When ordered ZrTa$_{0.5}$Nb$_{0.5}$N$_2$ (Pmm2) (-1% (001) biaxial strain) is calculated with DFT (r2SCAN), the calculated E$_g$ is 0.00 eV. When TaNb$_2$C$_3$ (Immm) (+1% (001) biaxial strain) is calculated with DFT (r2SCAN), the lowest zone-center optical phonon frequency (negative if imaginary) is 123.4 cm⁻¹. When Sn$_4$Ge$_3$Si$_5$ (Cm) (+2% (010) biaxial strain) is calculated with DFT-LDA, the mean atomic volume is 27.4 Å3/atom. We ran vdW-DF-C09 on FeCoF$_4$ (Cmmm) (uniaxial strain ∥ [010]: -2.4%, transverse dimensions constant) and found that its total magnetic moment per atom is 0.25 Bohr magnetons per atom. When RuCo$_2$NiSi$_8$ (Cm) (uniaxially strained by +2% along [001]) is calculated with PET-OMat-S (machine-learned potential), the mean atomic volume is 13.5 Å3/atom. When a sheet of GaSbTe3 is calculated with AM05 (remark: doubtful), the work function φ is 4.45 eV. When sodium antimonate (NaSbO$_3$) (P4/mbm) is calculated with vdW-DF2 (remark: doubtful: it includes the strain energy of another functional's geometry), the ΔE$_f$ is -1.34 eV per atom. We ran DFT (PBEsol) on PtNi$_3$SiGe$_3$ (Pm) and found that its N(E) within ~0.2 eV of E$_F$ is 0.327 states/eV per atom.